## rhombohedral Sc4Pt2PdNi (space group R-3m, #166)
PET-OMat-S (machine-learned potential) results
G_VRH: 37.21 GPa
E_VRH: 101.4 GPa
C11: 181.2 GPa
C12: 98.52 GPa
C13: 87.66 GPa
C33: 190.2 GPa

## orthorhombic TaNbNi (space group Fmmm, #69)
SevenNet-l3i5 (machine-learned potential) results
bulk modulus: 210 GPa

## 1T-silicon ditelluride
rVV10 results
electronic density of states near the Fermi level (within about 0.2 eV): 0.527 states/eV per atom
mean magnitude of the group velocity on the Fermi surface: 4.980 10⁵ m/s

## tetragonal UNiSb2 (space group P4/nmm, #129)
PBEsol+SOC results
remark: not the ground state
total magnetic moment per atom: 0.3 Bohr magnetons per atom